Ti2NiPtGe2 (Pm) by r²SCAN -> average Bader volume of Ti 10.3 Å3, average Bader volume of Ni 15.6 Å3, average Bader volume of Pt 23.7 Å3, average Bader volume of Ge 18.6 Å3
Rh$_{2}$IrIn$_{4}$ intermetallic (R-3m) by r²SCAN -> average Bader volume of Rh 19.5 Å3, average Bader volume of Ir 20.0 Å3, average Bader volume of In 17.4 Å3
yttrium tantalum nitride (Y$_{3}$Ta$_{2}$N$_{6}$) (I4/mmm) by r²SCAN -> average Bader volume of Y 13.6 Å3, average Bader volume of Ta 11.0 Å3, average Bader volume of N 14.7 Å3
La$_{2}$Cu$_{3}$GaAl$_{4}$ intermetallic (P-4m2) by r²SCAN -> average Bader volume of La 22.4 Å3, average Bader volume of Cu 23.4 Å3, average Bader volume of Ga 24.2 Å3, average Bader volume of Al 12.8 Å3
La3Zn3Sn2 (Cmcm) by r²SCAN -> average Bader volume of La 26.0 Å3, average Bader volume of Zn 24.5 Å3, average Bader volume of Sn 33.6 Å3
yttrium tungsten nitride (Y$_{3}$W$_{2}$N$_{6}$) (I4/mmm) by r²SCAN -> average Bader volume of Y 13.3 Å3, average Bader volume of W 11.8 Å3, average Bader volume of N 13.5 Å3
Cs$_{2}$Li$_{2}$GeS$_{4}$ (P-1) by r²SCAN+rVV10 -> average Bader volume of Cs 37.7 Å3, average Bader volume of Li 3.6 Å3, average Bader volume of Ge 12.8 Å3, average Bader volume of S 35.8 Å3
SrRhPtAl$_{5}$ intermetallic (Imm2) by r²SCAN -> average Bader volume of Sr 19.0 Å3, average Bader volume of Rh 36.8 Å3, average Bader volume of Pt 38.7 Å3, average Bader volume of Al 11.3 Å3
BaScPt$_{2}$Zn intermetallic (I-4m2) by r²SCAN -> average Bader volume of Ba 24.8 Å3, average Bader volume of Sc 11.7 Å3, average Bader volume of Pt 29.1 Å3, average Bader volume of Zn 16.5 Å3
sodium silver osmium oxide (Na$_{2}$Ag$_{3}$OsO$_{6}$) (C2/m) by r²SCAN -> average Bader volume of Na 7.6 Å3, average Bader volume of Ag 21.1 Å3, average Bader volume of Os 9.4 Å3, average Bader volume of O 13.6 Å3
LaPO4 (P6222) by r²SCAN -> average Bader volume of La 18.7 Å3, average Bader volume of P 2.8 Å3, average Bader volume of O 16.4 Å3
LiLa2WO6 (P21/c) by r²SCAN+U -> average Bader volume of Li 3.0 Å3, average Bader volume of La 17.7 Å3, average Bader volume of W 9.2 Å3, average Bader volume of O 13.2 Å3